Computed values

LC-ωPBE-D3(BJ)/SMD//B3LYP-D4 run on aqueous reaction Si(NH2)2F-NHSiH3 + OH⁻ (Si–N scission, SiN_x cluster model), explicit solvation by 4 further H2O, 1 mol dm⁻³ etchant, by an associative mechanism (remark: this method missed its lab check; the change with temperature is unreliable; ωB97M-V's Si-N barriers are far below those from measured etch rates) finished: log10 of the Eyring rate per bond in s⁻¹ (80 °C, 1 mol/L of etchant) = 2.8
PBE0-D3(BJ)/SMD//B3LYP-D4 run on the aqueous oxidation of the Si-Si bond of SiH2(SiH3)-SiH3 (a cluster model of silicon) by H2O2, 3 further explicit waters, etchant at 1 mol/L, multistep oxidation (remark: this method missed its lab check; the change with temperature is unreliable) finished: log10 of the Eyring rate per bond in s⁻¹ (80 °C, 1 mol/L of etchant) = -6.4
r2SCAN-D4/SMD//B3LYP-D4 run on wet-etch step in which HCl in water breaks the Si-O bond of the SiO2 cluster model SiF3-OSi(OH)3, 3 more waters included explicitly, 1 mol dm⁻³ etchant with its components already associated, proceeds associatively (remark: this method missed its lab check; the change with temperature is unreliable) finished: log10 of the Eyring rate per bond in s⁻¹ (80 °C, 1 mol/L of preassociated etchant) = 0.2
LC-ωPBE-D3(BJ)/SMD//B3LYP-D4 run on aqueous oxidation of the Si-Si bond of SiF-Si across the dimer of a nine-atom cage cut from Si(100) and capped with H (a cluster model of silicon) by peracetic acid, stepwise oxidative pathway, 1 M etchant, 3 added explicit waters (remark: this method missed its lab check; the change with temperature is unreliable) finished: log10 of the Eyring rate per bond in s⁻¹ (80 °C, 1 mol/L of etchant) = -1.2
ωB97M-V/C-PCM//B3LYP-D4 run on the aqueous oxidation of the Si-H bond of SiH(SiH3)2-H (a cluster model of silicon) by H2O2 with HF, 3 further explicit waters, etchant at 1 mol/L, its parts already together, one-step oxidation (remark: this method missed its lab check; the change with temperature is unreliable; B3LYP-D4 and ωB97M-V disagree, so the saddle may be misplaced; probably too high, as this functional overestimates saddles with a long O-O bond) finished: log10 of the Eyring rate per bond in s⁻¹ (80 °C, 1 mol/L of preassociated etchant) = -13.0
LC-ωPBE-D3(BJ)/SMD//B3LYP-D4 run on aqueous-phase reaction of F⁻ with Si(OH)3-SiH3 (Si cluster model) that breaks the Si-Si bond, explicit solvation by 6 further H2O, 1 mol dm⁻³ etchant, by an associative mechanism (remark: this method missed its lab check; the change with temperature is unreliable) finished: log10 of the Eyring rate per bond in s⁻¹ (80 °C, 1 mol/L of etchant) = 2.4
ωB97M-V/C-PCM//B3LYP-D4 run on reaction Si(OH)F2-SiH3 + HF (Si-Si cleavage, aqueous, Si cluster model), explicit solvation by 3 further H2O, 1 mol dm⁻³ etchant, by an associative mechanism (remark: this method missed its lab check; the change with temperature is unreliable) finished: log10 of the Eyring rate per bond in s⁻¹ (80 °C, 1 mol/L of etchant) = -5.0
ωB97M-V/C-PCM//B3LYP-D4 run on acid hydrolysis of the Si-O bond in Si(OH)F2-OH by aqueous H3O⁺, explicit solvation by 3 further H2O, 1 mol dm⁻³ etchant, by an associative mechanism (remark: this method missed its lab check; the change with temperature is unreliable; probably too high, as the hydronium must stay beside the bond) finished: log10 of the Eyring rate per bond in s⁻¹ (80 °C, 1 mol/L of etchant) = 1.7, log10 of the Eyring rate per bond in s⁻¹ (160 °C, 1 mol/L of etchant) = 2.0